DFT results

We ran r2SCAN on an ordered alloy with B substituting for 1 of 4 Al atoms in aluminum nitride AlN [P6_3mc] (wurtzite, charge-neutral Al3BN4 supercell, space group P3m1, B occupying entire (0001) planes, uniaxial tension along [0001], other stress components relaxed) and found that its d(Al–N) of the most stretched bond at tensile strain ε = 12.5% is 2.153 Å, its d(Al–N) of the most stretched bond at tensile strain ε = 15% is 2.253 Å, its d(Al–N) of the most stretched bond at tensile strain ε = 17.5% is 2.371 Å and its d(Al–N) of the most stretched bond at tensile strain ε = 20% is 2.532 Å.